Calculated properties

r²SCAN+rVV10 on r²SCAN geometries run on an extra Mn atom in fluorosilicate glass (SiOF) with 7% F, mean over cells' lowest sites (remark: not checked against measurements; the glass is a bond-switching model) finished: ε(+2/+1) − E_v = 3.08 eV, ε(+1/0) − E_v = 3.43 eV
HSE06 run on hexagonal lanthanum oxide, C incorporated on the La sublattice (C_La), total magnetic moment 0 μB for q = -1 and 1 μB for q = -2, metastable configuration at q = -1 (remark: it has rearranged away from the named sites; one charge is never the lowest (negative U); the same atoms are lower as another defect; from an extrapolated curve; such barriers missed their lab check, and real ones can be far lower) finished: classical barrier to electron trapping by the defect in charge state -1, from configuration-coordinate curves = 0.03 eV, Marcus-theory energy barrier to electron capture, initial charge -1 = 0.04 eV
RPBE on r²SCAN geometries run on Ti2AlN [No. 194], Nb interstitial (Nb_i) (remark: not checked against measurements; it pushes an atom of Al off its site) finished: E_sol(Nb) vs. bulk Nb = 3.20 eV
HSE06 run on HfZrO4 (HZO) [No. 7], Sc incorporated on the Hf sublattice (Sc_Hf), spin magnetic moments of 1 and 0 μB in charge states 0 and -1, respectively (remark: the same atoms are lower as another defect; the host also self-traps holes; such energies were too low in their lab check) finished: vertical photoionization energy for hole emission from charge state 0 = 2.02 eV